Task: estimate the DFT-r2SCAN result for Ca3Fe4Si4 (No. 217).
Answer: heat of formation -0.33 eV atom⁻¹

Q: What does DFT-r2SCAN give for Ba3Sn11 (Immm)?
A: The heat of formation is -0.33 eV atom⁻¹.

Q: What does DFT-r2SCAN give for BaCa2Pd9 (No. 166)?
A: The heat of formation is -0.56 eV atom⁻¹.

Q: What does DFT-r2SCAN give for La2RuPt (No. 123)?
A: The heat of formation is -0.65 eV atom⁻¹.

Task: estimate the DFT-r2SCAN result for Fe3PdPt6 (P21/m).
Answer: heat of formation -0.27 eV atom⁻¹

Task: estimate the r2SCAN+U result for MnPtIrO6 (No. 163).
Answer: heat of formation -1.07 eV atom⁻¹

Task: estimate the DFT-r2SCAN result for MgZn2O3 (No. 164).
Answer: heat of formation -2.01 eV atom⁻¹

Q: What does DFT-r2SCAN give for CaMg3Pt2 (No. 12)?
A: The heat of formation is -0.73 eV atom⁻¹.

Task: estimate the DFT-r2SCAN result for Rb3KAg2H6 (No. 164).
Answer: heat of formation -0.16 eV atom⁻¹

Q: What does r2SCAN+rVV10 give for BaLaCuS3 (No. 62)?
A: The heat of formation is -2.00 eV atom⁻¹.

Q: What does DFT-r2SCAN give for Mg2Ni3Sn3 (No. 193)?
A: The heat of formation is -0.14 eV atom⁻¹.

Task: estimate the DFT-r2SCAN result for Mn2FeAs2 (No. 72).
Answer: heat of formation -0.31 eV atom⁻¹